tetragonal Co2B (#140), (001) in-plane biaxial strain of +1.6% | r2SCAN | a: 4.999 Å | unit-cell parameter c: 4.192 Å | theoretical density: 8.160 g/cm³ | average nearest-neighbor distance: 2.123 Å | shortest Co–neighbor distance in the first coordination shell: 2.136 Å | distance from Co to its farthest first-shell neighbor: 2.681 Å; vs measured: unstrained Co2B (CuAl2 type, I4/mcm): a = 5.016, c = 4.22 Å (X-ray powder diffraction); unstrained Co2B (I4/mcm): density 8100 kg/m³
ZrNb2ReS8 (P3m1), +0.8% biaxial strain in the (0001) plane | rVV10 | strain along the (0001) plane normal: -0.260 %
orthorhombic HfIrSi2 (#31) | HSE06 | density of electronic states g(E) within roughly 0.2 eV on either side of the Fermi level: 0.287 states/eV per atom
rhombohedral Sn5S2Se2Te (#160), +2.4% (10-10) biaxial strain, out-of-plane dimension fixed | r2SCAN (remark: doubtful: the cells may differ in a second way, such as a distortion that only some of them made, so their differences needn't come from the stated change; without LO-TO splitting) | top zone-centre optical mode: 215 1/cm
CaTiO3 (R3c) | r2SCAN | average κL at 300 K: 4.606 W/m-K | phonon thermal conductivity κph in the plane normal to c at 300 K: 4.344 W/m-K | lattice thermal conductivity in the c direction at 300 K: 5.131 W/m-K | orientation-averaged phonon thermal conductivity at 300 K for isotopically pure material: 4.621 W/m-K; vs measured: CaTiO3 (Pnma): thermal conductivity 0.0439 W/(cm K), or 4.39 W/(m K) (335.2 K), thermal conductivity 4.7 W/(m K) (ceramic, 298 K, 2.2% porosity), thermal conductivity 0.0473 W/(cm K) (317.8 K)
rhombohedral Ga4Al3N3Sb4 (#160) | r2SCAN | heat of formation: 0.03 eV/atom
triclinic Mn3HgTe4 (#1), -1.5% axial strain in the [010] direction | HSE06 | net spin moment: 0.00 μB per atom
Al3PAsSb (C222) | HSE06 | calculated lowest direct bandgap: 1.702 eV
cubic Gd3ScO (#221) | PBEsol (remark: not the ground state; without LO-TO splitting) | top zone-centre optical mode: 321 1/cm
cubic MgHfF6 (#225) | LDA | compression modulus: 91 GPa
hexagonal YAlGe (#189) | sX-LDA | calculated band gap Eg: 0.00 eV
tetragonal TiNiCu (#107) | LDA | product of resistivity and electron mean free path in the ab plane: 12.13 10⁻¹⁶ Ω m² | c-axis resistivity scaling figure of merit (ρ0λ): 16.10 10⁻¹⁶ Ω m²
monoclinic Ga3AlPN3 (#6) | HISS | average volume per atom: 12.8 Å3/atom
rhombohedral Na2SnGeCl6 (#146) | PBEsol | total (electronic + ionic) dielectric constant: 10.8
monoclinic MgGeO3 (#12), lattice fixed to that of MgSiO3 | r2SCAN | average nearest-neighbor distance: 1.766 Å | average Ge-site bond length (4 nearest neighbors): 1.746 Å
tetragonal Zr4CuPdAs6 (#121) | r2SCAN+SOC | heat of formation: -0.88 eV/atom